Calculated properties

InGaZnO4 in the amorphous state, O atom (bonded to 2 In and 1 Ga; 3.48 Å from the defect) at interstitial H (charge +1; as a hydroxyl; nearest metals Ga at 2.4 Å, Ga at 2.5 Å, In at 2.5 Å, In at 2.6 Å and Zn at 3.3 Å)
functional: HSE06 on r2SCAN geometries
remark: such values missed their lab check; a learned potential made the glass
NQCC C_Q for ¹⁷O: 5.42 MHz